First-principles data

bare Mo(110), C atom (bonded to 3 F and C; C-F 1.33 to 1.38 Å, C-C 1.50 Å) of intact adsorbed hexafluoroacetylacetone (enol), coverage 0.89 per nm²
functional: RPBE ΔSCF on r2SCAN+rVV10 geometries
remark: its lab check passed, but had no case like this
C 1s core-level binding energy relative to E$_F$ (calibrated against one experimental peak): 291.62 eV

bare Co(0001) surface, C atom (bonded to F and 2 C, and to 2 Co of the surface) of intact adsorbed hexafluorobutadiene, adsorbate coverage of 1.19 per nm²
functional: r2SCAN ΔSCF on r2SCAN+rVV10 geometries
remark: its lab check passed, but had no case like this
C 1s core-level binding energy relative to E$_F$ (calibrated against one experimental peak): 286.40 eV

SiO$_2$(0001) (α-quartz, 9.7 geminal silanols/nm²), C atom (in C12H33N4Zr; bonded to 3 H and C; C-C 1.51 Å) of reacted Zr(NEtMe)4 (turned into C12H33N4Zr (with H from the slab, on O)), adsorbate coverage of 0.70 per nm²
functional: r2SCAN ΔSCF on r2SCAN+rVV10 geometries
remark: its lab check passed, but had no case like this; other products may be lower
E$_B$(C 1s) (adsorbate-free surface E$_{vac}$ = 0, calibrated to one experimental line): 290.68 eV

amorphous HfO2 with 6.7 OH per nm², C atom (in C6H18HfN3; bonded to 3 H and N; one of 6 alike) of the adsorbed product of the step O-H* + Hf(NMe2)4 → O-Hf(NMe2)3* + HNMe2, coverage 0.84 per nm²
functional: r2SCAN ΔSCF on r2SCAN+rVV10 geometries
remark: its lab check passed, but had no case like this; one small patch, and a learned potential made the glass; the product may have lower forms
E$_B$(C 1s) (adsorbate-free surface E$_{vac}$ = 0, calibrated to one experimental line): 290.19 eV

clean (0001)-oriented α-Al$_2$O$_3$ surface, C atom (in C5HF6O2; bonded to 3 F and C; one of 2 alike) of reacted hexafluoroacetylacetone (enol) (split into C5HF6O2 (on Al) and H (on O)), adsorbate coverage of 0.73 per nm²
functional: PBEsol ΔSCF on r2SCAN+rVV10 geometries
remark: its lab check passed, but had no case like this; other products may be lower; less sure, as electrons probably drifted into a level that the hole pulls down
E$_B$(C 1s) (adsorbate-free surface E$_{vac}$ = 0, calibrated to one experimental line): 297.80 eV

clean Ge(100)-p(2×2) surface with asymmetric dimers, C atom (in C2H5; bonded to 2 H and C, and to Ge of the surface) of reacted ZnEt2 (split into C2H5Zn (on Ge) and C2H5 (on Ge)), adsorbate coverage of 0.78 per nm²
functional: HSE06 ΔSCF on r2SCAN+rVV10 geometries
remark: its lab check passed, but had no case like this; other products may be lower
E$_B$(C 1s) (adsorbate-free surface E$_{vac}$ = 0, calibrated to one experimental line): 288.90 eV

bare Ru(0001) surface, C atom (in C6H14NSi; bonded to H, N and 2 C; one of 2 alike) of reacted SiH3(NiPr2) (split into C6H14NSi (on Ru) and 3 × H (on Ru)), adsorbate coverage of 0.99 per nm²
functional: r2SCAN ΔSCF on r2SCAN+rVV10 geometries
remark: its lab check passed, but had no case like this; other products may be lower; the hole is probably overscreened in this small cell; a charge-transfer final state, so the main line may lie higher
C 1s core-level binding energy relative to E$_F$ (calibrated against one experimental peak): 285.82 eV

bare AlN(10-10), C atom (bonded to 2 O and C, and to N of the surface) of intact adsorbed acetic acid, coverage 1.08 per nm²
functional: PBEsol ΔSCF on r2SCAN+rVV10 geometries
remark: its lab check passed, but had no case like this; at best metastable, as a reacted form is lower
E$_B$(C 1s) (adsorbate-free surface E$_{vac}$ = 0, calibrated to one experimental line): 292.67 eV

clean (110)-oriented RuAl surface, C atom (bonded to 3 C, and to Ru of the surface) of intact adsorbed Pt(MeCp)Me3, adsorbate coverage of 1.00 per nm²
functional: PBEsol ΔSCF on r2SCAN+rVV10 geometries
remark: its lab check passed, but had no case like this; partly dissociated, with a bond stretched by over 18%; at best metastable, as a reacted form is lower
C 1s core-level binding energy relative to E$_F$ (calibrated against one experimental peak): 284.36 eV

H-covered Si(100)-p(2×1) with all dimers doubly occupied (one H per dimer Si), C atom (in C3H7O; bonded to 3 H and C; one of 2 alike) of reacted acetone (turned into C3H7O (with H from the slab, on Si)), adsorbate coverage of 0.85 per nm²
functional: r2SCAN ΔSCF on r2SCAN+rVV10 geometries
remark: other products may be lower
E$_B$(C 1s) (adsorbate-free surface E$_{vac}$ = 0, calibrated to one experimental line): 289.48 eV

gaseous tetrakis(ethylmethylamido)titanium (Ti(NEtMe)4), C atom (bonded to 3 H and N; one of 4 alike), gas phase, single molecule
functional: r2SCAN ΔSCF on r2SCAN+rVV10 geometries
vacuum-referenced C 1s core-level binding energy calibrated against one experimental peak: 290.64 eV
C 1s core-level shift with respect to C bound to 4 H atoms in gaseous CH$_4$: -0.20 eV
initial-state contribution to the C 1s core-level shift relative to C bonded to 4 H in gas-phase CH$_4$: 0.87 eV
C 1s final-state shift (screening part only) vs. C bonded to 4 H in CH$_4$(g): -1.07 eV

bare (0001) face of beta-Si$_3$N$_4$, C atom (bonded to 3 H and Si; one of 3 alike) of intact adsorbed SiMe3Cl, adsorbate coverage of 0.67 per nm²
functional: r2SCAN ΔSCF on r2SCAN+rVV10 geometries
remark: its lab check passed, but had no case like this; the surface is metastable, as it has a lower form; at best metastable, as a reacted form is lower
E$_B$(C 1s) (adsorbate-free surface E$_{vac}$ = 0, calibrated to one experimental line): 290.61 eV

bare NiAl(110), C atom (bonded to O and Co, and to Ni of the surface; one of 2 alike) of intact adsorbed CoCp(CO)2, coverage 1.08 per nm²
functional: PBEsol ΔSCF on r2SCAN+rVV10 geometries
remark: its lab check passed, but had no case like this
C 1s core-level binding energy relative to E$_F$ (calibrated against one experimental peak): 285.85 eV

bare InP(110), C atom (in CH3; bonded to 3 H, and to In of the surface) of reacted GaMe3 (split into C2H6Ga (on P) and CH3 (on In)), coverage 0.68 per nm²
functional: r2SCAN ΔSCF on r2SCAN+rVV10 geometries
remark: its lab check passed, but had no case like this; other products may be lower
E$_B$(C 1s) (adsorbate-free surface E$_{vac}$ = 0, calibrated to one experimental line): 287.89 eV

clean (100)-oriented TiN surface, C atom (bonded to 3 H and Si; one of 3 alike) of intact adsorbed SiMe3(OEt), adsorbate coverage of 0.86 per nm²
functional: r2SCAN ΔSCF on r2SCAN+rVV10 geometries
remark: its lab check passed, but had no case like this; the hole is probably overscreened in this small cell
C 1s core-level binding energy relative to E$_F$ (calibrated against one experimental peak): 285.73 eV

bare NiSi(010), in the setting Pnma, whose b is the shortest axis, C atom (bonded to H and 2 C, and to Ni of the surface; one of 2 alike) of intact adsorbed aniline, coverage 0.89 per nm²
functional: RPBE ΔSCF on r2SCAN+rVV10 geometries
remark: its lab check passed, but had no case like this; the thin slab distorts; the surface is metastable, as it has a lower form
C 1s core-level binding energy relative to E$_F$ (calibrated against one experimental peak): 284.42 eV